Simulation summary

| Compound | Case | Method | Remark | Result |
|---|---|---|---|---|
| gas-phase ligand-exchange reaction RuOF4 + SiH(CH3)3 → RuH(O)F3 + SiF(CH3)3 | - | ωB97X-D3(BJ) | a species has a lower, rearranged form | entropy change of the reaction at 298 K and 1 bar 16.6 J/(mol K); zero-point vibrational energy contribution to the heat of reaction 0.1 kJ/mol |
| gas-phase ligand-exchange reaction SiF4 + SiCl(CH3)3 → SiClF3 + SiF(CH3)3 | - | ωB97X-D3(BJ) | - | entropy change of the reaction at 298 K and 1 bar 13.7 J/(mol K); zero-point vibrational energy contribution to the heat of reaction -1.3 kJ/mol |
| gas-phase silylation Ni(Me-amd)2 + Si2H6 → Ni(Me-amd)(SiH3) + SiH3N(C(CH3)(NCH3))(CH3) | Me-amd: N,N'-dimethylacetamidinate | ωB97X-D3(BJ) | - | entropy change of the reaction at 298 K and 1 bar 48.4 J/(mol K); zero-point vibrational energy contribution to the heat of reaction 1.9 kJ/mol |
| vapor-phase oxidative addition (OA) step Co(CH2CHCH2)(CO)2 + HI → CoH(CH2CHCH2)I(CO)2 | - | ωB97X-D3(BJ) | a species has a lower, rearranged form; the path may end in a higher isomer of the product | entropy change of the reaction at 298 K and 1 bar -158.5 J/(mol K); zero-point vibrational energy contribution to the heat of reaction 14.2 kJ/mol |
| the gas-phase ligand exchange Ru(Me-amd)2(CO)2 + BH3 → RuH(Me-amd)(CO)2 + BH2N(C(CH3)(NCH3))(CH3) | Me-amd: N,N'-dimethylacetamidinate | ωB97X-D3(BJ) (ωB97X-V for some structures) | - | entropy change of the reaction at 298 K and 1 bar 37.1 J/(mol K) |
| vapor-phase oxidative addition (OA) step Mo(CH2CHCHCH2)2 + HI → MoH(CH2CHCHCH2)2I | - | ωB97X-D3(BJ) | a species has a lower, rearranged form | entropy change of the reaction at 298 K and 1 bar -169.6 J/(mol K); zero-point vibrational energy contribution to the heat of reaction 21.5 kJ/mol |
| protonolysis reaction WO(NH2)F3(g) + NH3(g) → WO(NH2)2F2(g) + HF(g) | - | ωB97X-D3(BJ) | - | entropy change of the reaction at 298 K and 1 bar -14.0 J/(mol K); zero-point vibrational energy contribution to the heat of reaction -0.6 kJ/mol |
| protonolysis reaction B(CH3)3(g) + PH3(g) → CH3B(CH3)PH2(g) + CH4(g) | - | ωB97X-D3(BJ) | - | entropy change of the reaction at 298 K and 1 bar -1.9 J/(mol K); zero-point vibrational energy contribution to the heat of reaction 6.7 kJ/mol |
| gas-phase ligand-exchange reaction SiBr4 + SiH(CH3)3 → SiHBr3 + SiBr(CH3)3 | - | ωB97X-D3(BJ) | - | entropy change of the reaction at 298 K and 1 bar 15.4 J/(mol K); zero-point vibrational energy contribution to the heat of reaction 1.9 kJ/mol |
| the gas-phase protolysis MoHCp(CO)3 + HCl → MoCpCl(CO)3 + H2 | - | ωB97X-D3(BJ) | - | entropy change of the reaction at 298 K and 1 bar -26.4 J/(mol K); zero-point vibrational energy contribution to the heat of reaction -7.1 kJ/mol |
| the gas-phase oxidative addition IrCp + NH3 → IrH(NH2)Cp | - | ωB97X-D3(BJ) | - | entropy change of the reaction at 298 K and 1 bar -178.4 J/(mol K); zero-point vibrational energy contribution to the heat of reaction 8.8 kJ/mol |
| the gas-phase protolysis WO(NH2)Cl3 + NH3 → WO(NH2)2Cl2 + HCl | - | ωB97X-D3(BJ) | - | entropy change of the reaction at 298 K and 1 bar -15.8 J/(mol K); zero-point vibrational energy contribution to the heat of reaction -3.3 kJ/mol |
| Ta(CH3)3Cl2 + CH3C(O)OH → Ta(CH3C(O)O)(CH3)2Cl2 + CH4 (protonolysis, gas phase) | - | ωB97X-D3(BJ) | - | entropy change of the reaction at 298 K and 1 bar -29.9 J/(mol K); zero-point vibrational energy contribution to the heat of reaction -1.9 kJ/mol |
| gas-phase abstraction Rh(CH3NC(CH3)NCH3)(CO)2 + NH2 → Rh(CH3NC(CH2)NCH3)(CO)2 + NH3 | Me-amd: N,N'-dimethylacetamidinate | ωB97X-D3(BJ) | - | entropy change of the reaction at 298 K and 1 bar -4.2 J/(mol K); zero-point vibrational energy contribution to the heat of reaction 4.3 kJ/mol |
| gas-phase reaction between Ta(CH3)3Cl2 and GeH3 yielding Ta(CH3)3Cl and GeH3Cl by abstraction | - | ωB97X-D3(BJ) | - | entropy change of the reaction at 298 K and 1 bar 31.2 J/(mol K); zero-point vibrational energy contribution to the heat of reaction 0.6 kJ/mol |
| gas-phase abstraction Ru(C2H5)Cp(CO)2 + F → Ru(C2H4)Cp(CO)2 + HF | - | ωB97X-D3(BJ) | - | entropy change of the reaction at 298 K and 1 bar 27.8 J/(mol K); zero-point vibrational energy contribution to the heat of reaction -14.6 kJ/mol |
| protonolysis reaction Ta(CH3)2Cl2F(g) + HF(g) → Ta(CH3)Cl2F2(g) + CH4(g) | - | ωB97X-D3(BJ) | - | entropy change of the reaction at 298 K and 1 bar -0.8 J/(mol K); zero-point vibrational energy contribution to the heat of reaction 5.1 kJ/mol |
| the gas-phase ligand exchange Rh(Me-amd)(CO)2 + SiH2Cl2 → RhCl(CO)2 + SiH2ClN(C(CH3)(NCH3))(CH3) | Me-amd: N,N'-dimethylacetamidinate | ωB97X-D3(BJ) | - | entropy change of the reaction at 298 K and 1 bar 19.9 J/(mol K); zero-point vibrational energy contribution to the heat of reaction 0.7 kJ/mol |
| the gas-phase abstraction Ru(acac)3 + H → Ru(CH3C(O)CHC(CH2)O)(acac)2 + H2 | acac: acetylacetonate | ωB97X-D3(BJ) | - | entropy change of the reaction at 298 K and 1 bar 15.0 J/(mol K); zero-point vibrational energy contribution to the heat of reaction -8.6 kJ/mol |